Calculated properties

## V5SiB2 [I4/mcm]
r2SCAN meta-GGA results
median phonon energy weighted by contribution to the resistivity at 77 K: 28 meV

## orthorhombic SbN2F5 [Immm]
r2SCAN+rVV10 results
heat of formation: -1.82 eV per atom

## TlTbSe2 [R-3m], at 600 K
r2SCAN+rVV10 results
lattice thermal conductivity along the a axis: 0.81 W/m·K
b-axis lattice thermal conductivity: 0.81 W/m·K
κ_lat (c axis): 0.62 W/m·K

## monoclinic Cd2HgTe3 [Cc]
r2SCAN+rVV10 and r2SCAN results
remark: signs depend on the cell's orientation
piezoelectric coefficient e11: 0.07 C/m2
piezoelectric coefficient e12: -0.07 C/m2
piezoelectric coefficient e13: 0.00 C/m2
piezoelectric coefficient e15: 0.05 C/m2
piezoelectric coefficient e24: 0.06 C/m2
piezoelectric coefficient e26: -0.07 C/m2

## monoclinic CrCaF5 [P2_1/c]
r2SCAN+U and HSE06 results
strongest IR peak position: 562 1/cm
band strength A of the most intense IR absorption: 413 km/mol
total IR intensity: 2338 km/mol
ω_LO,max: 694 1/cm

## Pr3Si6N11 [P4bm]
r2SCAN meta-GGA results
11 component of the elastic stiffness tensor in Voigt notation: 314 GPa
12 component of the elastic stiffness tensor in Voigt notation: 133 GPa
13 component of the elastic stiffness tensor in Voigt notation: 73.1 GPa
33 component of the elastic stiffness tensor in Voigt notation: 293 GPa
44 component of the elastic stiffness tensor in Voigt notation: 95.3 GPa
66 component of the elastic stiffness tensor in Voigt notation: 146 GPa

## zircon-type ScPO4 [I4_1/amd]
r2SCAN meta-GGA results
conduction band edge slope dE_c/dT at 300 K with fixed lattice parameters: -0.28 meV/K
CBM ZPR (fixed lattice): -383 meV
CB edge energy shift ΔE_c at 300 K excluding lattice expansion: -422 meV

## monoclinic C4H10Hg2O6P2 [P2_1/c]
r2SCAN+rVV10 results
centroid of the Hg-projected phonon DOS: 83 1/cm
centroid of the H-projected phonon DOS: 1639 1/cm
centroid of the C-projected phonon DOS: 797 1/cm
centroid of the P-projected phonon DOS: 601 1/cm
centroid of the O-projected phonon DOS: 468 1/cm

## monoclinic HgPb2O2I2 [C2/m], at a temperature of 300 K
r2SCAN+rVV10 results
median group velocity v_g of the heat carriers in the most thermally resistive direction: 0.78 km/s
median phonon scattering time for heat-carrying modes in the direction of poorest heat conduction: 14 ps

## TlSe-type InGaTe2 [I4/mcm], holes
r2SCAN with spin–orbit coupling results
remark: The undoped crystal's own electrons and holes change the coefficient by 10 μV/K or more up to 10²⁰ per cm³ at 300 K, up to 10²⁰ at 600 K and up to 10²⁰ at 900 K, and the second set's often at heavier doping and lower temperature too. Those values, of which some even have their sign reversed, hang on the overlap, and on giving electrons and holes the same relaxation time. r2SCAN can close a real gap. HSE06 gives these bands a gap of 0.05 eV
thermoelectric power at 300 K and a carrier density of 1e+18 cm⁻³: -12 μV K⁻¹
thermoelectric power at 300 K and a carrier density of 1e+19 cm⁻³: 7 μV K⁻¹
thermoelectric power at 300 K and a carrier density of 1e+20 cm⁻³: 74 μV K⁻¹
thermoelectric power at 300 K and a carrier density of 1e+21 cm⁻³: 14 μV K⁻¹

## orthorhombic CuGeO3, at a temperature of 600 K
r2SCAN+rVV10 results
size of cubic forces relative to harmonic forces in per cent for classical thermal motion: 23
4ph percentage of the scattering rate of heat-carrying modes: 25
tunnelling contribution as a percentage of thermal conductivity: 8

## monoclinic Bi2S3 [C2/m]
r2SCAN and r2SCAN+rVV10 results
ε_∞: 12.0
lattice contribution to the static dielectric constant: 47.3
refractive index: 3.46
Δn: 0.317
normal-incidence reflectance below the band gap: 0.305
α_el: 24.4 Å³ per formula unit
observed: Bi2S3 (orthorhombic, Pnma): electronic permittivity 10.9